crystal & space group & system & theory & result \\
\hline
CsSrBr₃ & Pnma, #62 & - & r2SCAN & electron effective mass 0.36 m_e \\
TiVO4 & R-3m & - & CHGNet 0.3.0 (machine-learned potential) & elastic constant C11 301.9 GPa; elastic constant C12 178.7 GPa; elastic constant C13 234.3 GPa; elastic constant C33 279.5 GPa; elastic constant C44 107.9 GPa \\
simple cubic Sb & - & pressure: 6 GPa & r2SCAN & mean Fermi velocity 17.09 10⁵ m/s \\
MgNi3O4 & R-3m & at 3 GPa & PBEsol & lattice constant a 5.827 Å; lattice constant c 7.111 Å; density 6.299 g/cm³; mean distance to the nearest neighbour 2.058 Å; shortest distance from Ni to its first shell of neighbours 2.058 Å; longest distance from Ni to its first shell of neighbours 2.058 Å \\